(101) surface of α-cristobalite SiO2 with 4.9 Q³ silanols/nm², loss peak (mostly the O-H stretch of OH bonded to Ge) in the infrared difference spectrum (after less before, reacting groups only, field normal to the surface, 20 cm-1 line width) of the step Ge-O-H* + Hf(NMe2)4 → Ge-O-Hf(NMe2)3* + HNMe2 (earlier: GeCl4 binds at O-H and loses Cl as HCl, then H2O replaces the grafted group's Cl with OH, releasing HCl (three times)), cell covering 1.6 square nanometres | r2SCAN+rVV10 (remark: such values missed their lab check in r2SCAN+rVV10; the product may have lower forms) | harmonic wavenumber: 3801 cm-1
FeSi-type RuSi [P213], interstitial Pd, with the pure elements as reservoirs | r2SCAN with HSE06 band edges (remark: an unsure finite-size correction; a lower state may be missing; not checked against measurements) | formation energy with Fermi level in mid gap: 5.06 eV | most stable charge with Fermi level in mid gap: 0.00 e
wurtzite AlN, Hf_Al–N_i center, ground-state configuration in each charge state | HSE06 hybrid DFT (remark: not checked against measurements) | transition level above the valence band top at a hydrostatic volume change of -1.5% (0/-2): 4.357 eV | transition level above the valence band top at a hydrostatic volume change of +1.5% (0/-2): 4.352 eV | transition level above the valence band top at -2% biaxial strain in the (001) plane (0/-2): 4.475 eV | transition level above the valence band top at +2% biaxial strain in the (001) plane (0/-2): 4.185 eV | transition level above the valence band top at -1% strain under uniaxial stress along [100] in the most favourable orientation (0/-2): 4.365 eV | transition level above the valence band top at +1% strain under uniaxial stress along [100] in the most favourable orientation (0/-2): 4.316 eV
RhAl/Ga0.67Sc0.33N/RhAl stack in short circuit ((0001)-oriented wurtzite film, Al-terminated (001) electrodes), 8-cation-plane alloy film, zigzag-chain minority-cation order, CsCl-type RhAl strained to match, abrupt contacts, single-domain state | HSE06 band edges on the r2SCAN+rVV10 line-up (remark: this method missed its lab check) | electron barrier (interface that the polarization points away from): 0.97 eV | electron barrier (interface that the polarization points toward): 2.24 eV | hole barrier (interface that the polarization points away from): 3.35 eV | hole barrier (interface that the polarization points toward): 2.09 eV
WSe2, recoiling W atom, 2H polytype, bonded to 6 Se, 150-atom cell at 0 K, at r2SCAN+rVV10's lattice, kicked along [0.69 0.31 -1 -0.51], 31° from pointing at a bonded neighbour, on a line that passes 1.3 Å from the Se atom 2.2 Å ahead, one trajectory after a recoil of 27.1 eV | r2SCAN molecular dynamics | kinetic energy of the struck atom (at 9.44 fs): 23.96 eV | kinetic energy of the struck atom (at 14.01 fs): 20.32 eV | kinetic energy of the struck atom (at 19.03 fs): 15.63 eV | kinetic energy of the struck atom (at 28.01 fs): 9.75 eV | kinetic energy of the struck atom (at 43.05 fs): 6.76 eV | kinetic energy of the struck atom (at 62.54 fs): 5.62 eV
amorphous In-Ga-Zn-O (In:Ga:Zn = 1:3:2), O atom (bonded to 2 Ga and 1 Zn; 3.63 Å from the defect) at an O vacancy holding one H (charge -1; as H on metal; the missing O was bonded to 2 Ga and 1 Zn; nearest metals Ga at 1.5 Å, Ga at 1.6 Å, Zn at 2.0 Å, Ga at 3.5 Å and Zn at 3.5 Å) | r2SCAN meta-GGA (remark: not checked against measurements; a learned potential made the glass; metals trap two of the electrons, and in HSE06 such forms are almost never as stable as charge +1; without the cell's charged background, about 0.2 eV higher per unit of positive charge; with the core hole its sign may differ) | initial-state O 1s binding-energy shift (relative to its element's mean in the defect-free film): -0.08 eV | initial-state O 1s binding-energy shift (relative to the same atom without the defect): -0.03 eV
clean InP(111)A-(2×2) surface, reaction CBr4(g) → CBr3* + Br* (dissociative adsorption; CBr3 goes to the P atom and Br to the In atom) at two bonded surface atoms (bare In and bare P), cell cross-section 1.80 nm² parallel to the surface | r2SCAN+rVV10 (remark: this method missed its lab check on barriers; a spin crossing wasn't calculated) | activation barrier (from the adsorbed state): 0.29 eV | transition-state energy (relative to the separated reactants): -0.32 eV | reverse barrier: 1.03 eV | overall barrier (largest rise from any state to a later one): 0.29 eV
amorphous Ga-Zn oxide (Ga:Zn = 2:1), Zn atom (bonded to 3 O; to 4 O without the defect; 1.75 Å from the defect) at an O vacancy (charge 0; the missing O was bonded to 2 Ga and 1 Zn; nearest metals Ga at 1.6 Å, Zn at 1.8 Å, Ga at 2.3 Å, Ga at 2.5 Å and Zn at 3.4 Å) | r2SCAN meta-GGA (remark: such values missed their lab check; a learned potential made the glass) | quadrupole coupling C_Q of ⁶⁷Zn: 11.9 MHz | field-gradient asymmetry η: 0.39
amorphous In-Ga-Zn oxide (In:Ga:Zn = 1:4:1), Ga atom (bonded to 4 O; to 5 O without the defect; 2.79 Å from the defect) at interstitial H (charge -1; as a hydroxyl; nearest metals Ga at 2.2 Å, Ga at 2.7 Å, Ga at 2.7 Å, Ga at 2.8 Å and In at 3.0 Å) | r2SCAN meta-GGA (remark: such values missed their lab check; a learned potential made the glass; metals trap two of the electrons, and in HSE06 such forms are almost never as stable as charge +1; includes a lasting rearrangement of the glass) | quadrupole coupling C_Q of ⁷¹Ga: 27.9 MHz | field-gradient asymmetry η: 0.40
polar orthorhombic (Pca21) HfO2 with La on 6.25% of the cation sites and compensating vacancies on 1.56% of the O sites, +3% biaxially strained (111) film, disorder represented by a single Hf30La2O63 SQS, concerted polarization flip along the tetragonal pathway | r2SCAN+rVV10 (remark: not checked against measurements; the tetragonal structure is no minimum here, so the path may pass by others) | energy of the reversed state relative to the start, with the dopants left in place: 35.1 meV per formula unit | spontaneous polarization (half the charge switched along c): 37.1 μC/cm² | spontaneous polarization (normal to the film): 20.9 μC/cm²
4H-SiC [P63mc], B_C–v_Si center, hk configuration, Si(h) and C(k) sites, total magnetic moment 2 μ_B for q = -1 and 1 μ_B for q = -2 | r2SCAN meta-GGA (remark: the same atoms are lower as another defect; such values missed their lab check) | emission width at 0 K (hole capture at charge -2): 0.36 eV
B diffusion along the coincidence interface of Ru(0001) with Ta-terminated WC-type TaN(0001), coincidence-site match of 16:13 surface cells, θ = 13.9°, TaN strain 2.2%, 2.2% | DFT (PBEsol) (remark: the same calculation in r2SCAN missed its lab check; an idealized interface) | activation energy including any defect formation (along [2-1-10]): 2.76 eV | activation energy including any defect formation (along [01-10]): 2.76 eV | activation energy in the easiest direction minus the bulk's: 0.95 eV | activation energy in the easiest direction minus the bulk's, plus the segregation energy: -0.78 eV